DFT results

formula & case & method & remark & result \\
\hline
amorphous hydrogenated silicon nitride (SiN:H) with 20 atomic percent hydrogen (simulation cell Si$_{44}$N$_{62}$H$_{26}$) & reaction Si-N + NH3 → Si-NH2 + H-N of one molecule with one Si-N bond, one representative bond, d(Si–N) = 1.75 Å, forming ∠Si–N–Si = 116° and 125°, attacked Si bound to 4 N, leaving N to 3 Si & transition-state theory on r²SCAN+rVV10 & not checked against measurements; the glass is a bond-switching model; the attacked bond doesn't fully break; no tunnelling or back reaction & log10 of the prefactor in s⁻¹ (including the zero-point term, 25 °C) 14.1; log10 of the rate constant in s⁻¹ (once the molecule is beside the bond, 400 °C) -10.2; log10 of the rate per bond in s⁻¹ (in equilibrium with the gas at 1 bar, 400 °C) -16.9; log10 of the prefactor in s⁻¹ (including the zero-point term, 400 °C) 13.1; log10 of the rate constant in s⁻¹ (once the molecule is beside the bond, 900 °C) -0.6; log10 of the rate per bond in s⁻¹ (in equilibrium with the gas at 1 bar, 900 °C) -7.7 \\
single-silanol-terminated (101) surface of α-cristobalite SiO$_2$ with a hydroxyl density of 4.9 nm⁻² & etch step (*O)3Si(CF3) + HF(g) + H2O(g) → (*O)2SiF(CF3) + *OH + H2O(g) (HF breaking the Si-O back bond, with H2O as the proton's relay), 1.63 nm² surface cell & HSE06-D3(BJ)//r²SCAN+rVV10 & not checked against measurements; a better way to the gas may need less; the product is barely a minimum & desorption energy of the gaseous product 0.62 eV \\
the reaction [CH3][N]1[Si]2[N]([CH3])[C]12[CH3]* → cyclo[C(CH3)N(CH3)SiN(CH3)]* on Ir(111) & - & r²SCAN+rVV10//rev-vdW-DF2 & not checked against measurements & reaction energy (each species adsorbed separately) 0.39 eV \\
amorphous InGaZnO$_4$ & Ga atom (neighbours O at 1.90, 1.91, 1.91 and 2.01 Å; H at 1.73 Å; nearest metal Zn at 3.05 Å; 1.73 Å from the defect) at an O vacancy holding one H (charge +1; as H on metal; the missing O was bonded to 3 In and 1 Ga; nearest metals Ga at 1.9 Å, In at 2.2 Å, In at 2.4 Å, In at 2.6 Å and Ga at 3.6 Å) & HSE06 on r²SCAN geometries & such values missed their lab check; a learned potential made the glass & quadrupole coupling C_Q of ⁷¹Ga 20.5 MHz; field-gradient asymmetry η 0.21 \\